DFT results

MgMnPdAu (space group F-43m) / r2SCAN / Fermi-level DOS projected onto Mn 3d orbitals (per eV per Mn atom) 0.20 / Fermi-level DOS projected onto Pd 4d orbitals (per eV per Pd atom) 0.13 / Fermi-level DOS projected onto Au 5d orbitals (per eV per Au atom) 0.052
Zr4Rh2N (space group Fd-3m) / r2SCAN / Fermi-level DOS projected onto Zr 4d orbitals (per eV per Zr atom) 0.98 / Fermi-level DOS projected onto Rh 4d orbitals (per eV per Rh atom) 0.59 / Fermi-level DOS projected onto N 2p orbitals (per eV per N atom) 0.070
YMg₁₄Ga (space group P-6m2) / r2SCAN / Fermi-level DOS projected onto Y 4d orbitals (per eV per Y atom) 2.08 / Fermi-level DOS projected onto Ga 4s orbitals (per eV per Ga atom) 0.071 / Fermi-level DOS projected onto Ga 4p orbitals (per eV per Ga atom) 0.72
LaAg₆Al₂ (space group P4/mmm) / r2SCAN / Fermi-level DOS projected onto La 5d orbitals (per eV per La atom) 0.93 / Fermi-level DOS projected onto La 4f orbitals (per eV per La atom) 0.078 / Fermi-level DOS projected onto Ag 4d orbitals (per eV per Ag atom) 0.048 / Fermi-level DOS projected onto Al 3p orbitals (per eV per Al atom) 0.55